Calculated properties

formula	system	method	remark	result
an isolated pair of neutral N and Xe atoms	lowest electronic state found, head-on collision, by centre-of-mass energy	scalar-relativistic CCSD(T)	not checked against measurements	r_min at 1 eV 2.375 Å; r_min at 3 eV 1.804 Å; r_min at 10 eV 1.439 Å; r_min at 30 eV 1.197 Å; r_min at 100 eV 0.936 Å; r_min at 300 eV 0.683 Å
isolated system of one neutral palladium atom and one neutral iridium atom	head-on impact, CM-frame energies, lowest electronic state obtained	scalar-relativistic PBE0	not checked against measurements; lacks spin-orbit coupling, which matters here	r_min at 1 eV 1.889 Å; r_min at 3 eV 1.807 Å; r_min at 10 eV 1.643 Å; r_min at 30 eV 1.442 Å; r_min at 100 eV 1.193 Å
isolated system of one neutral carbon atom and one neutral lutetium atom	head-on impact, CM-frame energies, lowest electronic state obtained	scalar-relativistic CCSD(T)	not checked against measurements	r_min at 3000 eV 0.2871 Å
isolated system of one neutral aluminum atom and one neutral sulfur atom	head-on impact, CM-frame energies, lowest electronic state obtained	scalar-relativistic ωB97M-V	not checked against measurements	r_min at 1000 eV 0.4034 Å; r_min at 3000 eV 0.2438 Å